DFT results

crystal; space group; system; functional; remark; result
LaYGa2O6; Pmc2_1; -; r2SCAN meta-GGA; -; "per-axis rms displacement of La atoms from equilibrium at 0 K 0.032 angstrom; per-axis rms displacement of Y atoms from equilibrium at 0 K 0.036 angstrom; per-axis rms displacement of Ga atoms from equilibrium at 0 K 0.035 angstrom; per-axis rms displacement of O atoms from equilibrium at 0 K 0.055 angstrom"
LiTiO(PO4); Pnma; -; r2SCAN meta-GGA; -; "per-axis rms displacement of Li atoms from equilibrium at 298 K 0.133 angstrom; per-axis rms displacement of Ti atoms from equilibrium at 298 K 0.064 angstrom; per-axis rms displacement of P atoms from equilibrium at 298 K 0.061 angstrom; per-axis rms displacement of O atoms from equilibrium at 298 K 0.086 angstrom"
Bi2SeS2; R-3m; CB electrons; r²SCAN + spin-orbit coupling; The undoped crystal's own electrons and holes change the coefficient by 10 μV/K or more up to 10¹⁸ per cm³ at 600 K and up to 10¹⁹ at 900 K, and the second set's often at heavier doping and lower temperature too. Those values hang on the gap, and on giving electrons and holes the same relaxation time. r2SCAN usually makes a gap too narrow. HSE06 gives these bands a gap of 0.62 eV; "thermoelectric power at 600 K and a carrier density of 1e+18 cm⁻³ -288 μV/K; thermoelectric power at 600 K and a carrier density of 1e+19 cm⁻³ -241 μV/K; thermoelectric power at 600 K and a carrier density of 1e+20 cm⁻³ -94 μV/K"
LiNbO3-type MgTiO3; R3c; Ti 2p core level, reference: titanium, in space group 194; r2SCAN meta-GGA; -; "core-level binding energy referenced to the VBM 454.92 eV; core-level shift (CLS) 1.12 eV; core-level shift excluding final-state screening -0.88 eV; core-hole screening contribution to the binding energy shift 2.00 eV"